DFT results

With rVV10, we obtain for Bi substituting for Se (site 5 of 5) in TiPt3S3Se5 [Cm] (1 in 10) (remark: doubtful: it relaxed to a cell whose proportions differ from the given one's by over 8%) an electronic DOS in a window of about ±0.4 eV centered on the Fermi energy of 0.335 states/eV per atom.
Calculations on a Mn dopant on a Cr site (Mn_Cr) in Zr2Cr3Si [No. 194] (1 out of 18) with v2-sregTM yield an electronic DOS in a window of about ±0.4 eV centered on the Fermi energy of 0.881 states/eV per atom.
With PBEsol, we obtain for a Ga dopant on a Pt site (Ga_Pt) in RhPtCuAl [No. 216] (1 out of 8) an electronic DOS in a window of about ±0.4 eV centered on the Fermi energy of 0.309 states/eV per atom.
With PBEsol, we obtain for Fe2NiGa [No. 123] an electronic DOS in a window of about ±0.4 eV centered on the Fermi energy of 0.786 states/eV per atom, an electron spin polarization in an energy window around EF of -42.23 % and a largest local magnetic moment (spin contribution) of 2.357 μB.
With PBEsol, we obtain for a Sb dopant on a P site (Sb_P) (next to 3 Mo and 3 W) in TaW2MoP4 [No. 156] (1 out of 16) an electronic DOS in a window of about ±0.4 eV centered on the Fermi energy of 0.421 states/eV per atom.
Calculations on ScZrPd4Ga2 [No. 187] with PBEsol yield an electronic DOS in a window of about ±0.4 eV centered on the Fermi energy of 0.559 states/eV per atom.
Calculations on Zr2VCo3 [No. 194] with PBEsol yield an electronic DOS in a window of about ±0.4 eV centered on the Fermi energy of 1.105 states/eV per atom, a Hill-averaged shear modulus GH of 79.36 GPa, a VRH Young's modulus of 209.1 GPa, a C11 of 334.4 GPa, a C12 of 101.0 GPa and a C13 of 130.7 GPa.
Calculations on a Sb dopant on a Sn site (Sb_Sn) (next to 3 Ag and 6 Lu) in LuAgSn [No. 157] (1 out of 9) with r2SCAN yield an electronic DOS in a window of about ±0.4 eV centered on the Fermi energy of 0.224 states/eV per atom.
Calculations on a neutral native Sb interstitial (Sb_i) in Ti5In2Sb [No. 139] (supercell size: 32 atoms) with PBEsol yield an electronic DOS in a window of about ±0.4 eV centered on the Fermi energy of 0.894 states/eV per atom.
With optB88-vdW, we obtain for Hf substituting for Zr (next to 3 Mg, 3 Sc and 6 Zr) in Mg3ScZr2 [C2/m] (1 in 12) an electronic DOS in a window of about ±0.4 eV centered on the Fermi energy of 0.926 states/eV per atom.
Calculations on Ni substituting for Zn (site 3 of 3) in Ca2PdZn4Si3 [P-4m2] (1 in 12) with r2SCAN yield an electronic DOS in a window of about ±0.4 eV centered on the Fermi energy of 0.339 states/eV per atom.
With r2SCAN, we obtain for Fe5Pt4Ni [No. 47] an electronic DOS in a window of about ±0.4 eV centered on the Fermi energy of 0.591 states/eV per atom, an electron spin polarization in an energy window around EF of -49.30 % and a largest local magnetic moment (spin contribution) of 3.173 μB.
Calculations on Ba4MnCuSi6 [No. 42] with PBEsol (remark: not the ground state) yield an electronic DOS in a window of about ±0.4 eV centered on the Fermi energy of 0.563 states/eV per atom, an electron spin polarization in an energy window around EF of -24.40 %, a largest local magnetic moment (spin contribution) of 3.421 μB and an excess enthalpy over a mechanical mixture of Fmmm Ba2CuSi3 and Fmmm Ba2MnSi3 of 6.971 meV atom⁻¹.
Calculations on an Al dopant on a Zn site (Al_Zn) in TaNi6Zn [No. 187] (1 out of 6) with r2SCAN yield an electronic DOS in a window of about ±0.4 eV centered on the Fermi energy of 0.790 states/eV per atom.
Calculations on a Ta dopant on a Zr site (Ta_Zr) in ZrCu5 [No. 191] (1 out of 6) with OFR2 yield an electronic DOS in a window of about ±0.4 eV centered on the Fermi energy of 0.700 states/eV per atom.
With PBEsol, we obtain for Hf4Al2S [No. 2] an electronic DOS in a window of about ±0.4 eV centered on the Fermi energy of 0.553 states/eV per atom.